Simulation summary

Task: estimate the r²SCAN result for Al2Co3B2 (Cmmm).
Answer: shear modulus 124 GPa and Young's modulus 310 GPa

Task: estimate the GGA-PBEsol result for the (001) surface of MnPd3Zn12 (P4/mmm).
Answer: surface energy 1.4 J/m²